Cu2GeSSe2 (Cmc21), +1.12% shear strain between [100] and [010]; AM05; calculated band gap 0.2 eV
ordered Cd0.4Mg0.6S0.6Se0.4 (Imm2, orthorhombic), biaxially strained by +1.6% in the (010) plane; RS-DDH; calculated smallest direct gap 3.289 eV
In3Ga4SbAs6 (Cm, monoclinic), biaxially strained by +1% in the (001) plane; GFN1-xTB (tight binding); energy relative to the unstrained cell 1.526 meV/atom; mean in-plane stress, positive in tension 0.975 GPa
C3S8 (P-1, triclinic), under an applied pressure of 2 GPa; HISS; calculated smallest direct gap 2.849 eV
C5H4N2O3Te2 (P-1, triclinic); N12-SX; calculated band gap 2.7 eV
Rh8CuNi (P4/mmm); r2SCAN+rVV10; density of states within about 0.2 eV of the Fermi level 1.303 states/eV per atom
NbNi5 (F-43m, cubic), under an applied pressure of 1.5 GPa; rev-vdW-DF2; density of states within about 0.2 eV of the Fermi level 0.763 states/eV per atom
MoW2Se4Te2 (P3m1, trigonal); rVV10; volume 24 Å³/atom
HfIrPd (Cmcm, orthorhombic); GGA-PBEsol; formation energy -0.7 eV/atom
TlH2N (P2_1/m, monoclinic), biaxially strained by +0.5% in the (001) plane; r2SCAN+rVV10; lattice constant a 5.579 Å; lattice constant b 3.509 Å; lattice constant c 5.608 Å; density 6.869 g/cm³; mean distance to the nearest neighbour 1.379 Å; shortest distance from N to its first shell of neighbours 1.025 Å
ordered Cs1.5Rb0.5KAs (P3m1, trigonal), with the lattice vectors of Cs3RbK2Sb2; GGA-PBEsol; calculated band gap 0.0 eV
PbGe2Si5 (Pmm2, orthorhombic); r2SCAN+rVV10; volume 23 Å³/atom
CsPo (Pbam, orthorhombic), biaxially strained by +3% in the (001) plane; r2SCAN meta-GGA; volume 51 Å³/atom
Mg6TiO8 (Fm-3m, cubic), +2% uniaxial deformation along [001]; r2SCAN meta-GGA (remark: doubtful); mean electron effective mass 3.15 m_e
Rb2ZnCdAs2 (P-4m2), on the lattice of Cs2ZnCdAs2; HSE06 hybrid DFT; calculated band gap 0.5 eV
BaNbP2O8 (P-3m1, trigonal), +3.38% shear, axes [0001] and [1-100]; GGA-PBEsol; energy relative to the unstrained cell 2.133 meV/atom; shear stress 1.352 GPa